Simulation summary

Formula & Symmetry & System & Functional & Result \\
\hline
ordered In$_{0.25}$Sc$_{0.5}$Al$_{0.25}$N & No. 115 & under biaxial strain of +0.75% in the (001) plane & PBEsol & lattice parameter a 3.421 Å; c-axis lattice parameter 9.261 Å; calculated density 4.408 g/cm3; ⟨d$_{NN}$⟩ 2.041 Å; min. In–1NN distance 2.155 Å; longest center-to-vertex distance in the In coordination polyhedron 2.155 Å \\
GeSi$_{2}$N$_{4}$ & No. 9 & under biaxial strain of +2% in the (001) plane & PBEsol & lattice parameter a 6.693 Å; b-axis length 9.546 Å; c-axis lattice parameter 5.698 Å; calculated density 4.163 g/cm3; ⟨d$_{NN}$⟩ 1.770 Å; min. Ge–1NN distance 1.837 Å \\
PbSiGe2 & R3m & - & PBE & lattice parameter a 4.227 Å; c-axis lattice parameter 21.12 Å; calculated density 5.802 g/cm3; ⟨d$_{NN}$⟩ 2.517 Å; min. Si–1NN distance 2.418 Å; longest center-to-vertex distance in the Si coordination polyhedron 2.545 Å \\
MnCoAs$_{4}$ & No. 10 & - & PBEsol & lattice parameter a 5.269 Å; b-axis length 2.867 Å; c-axis lattice parameter 5.956 Å; calculated density 7.632 g/cm3; ⟨d$_{NN}$⟩ 2.356 Å; angle β between the conventional lattice vectors a and c 90.07 degrees \\